Calculated properties

compound & symmetry & method & remark & formation energy [eV/atom] \\
\hline
rhombohedral Co3Ag3Sn2 & R3m, rhombohedral & LDA & doubtful & 0.29 \\
cubic RhCo3 & Pm-3m, cubic & revPBE & doubtful: it includes the strain energy of another functional's geometry & 0.04 \\
hexagonal Mn3Fe3Cd2 & P-6m2, hexagonal & PET-OMat-S (machine-learned potential) & - & 0.34 \\
monoclinic HfZr3O8 & C2/m, monoclinic & PBE & - & -3.39 \\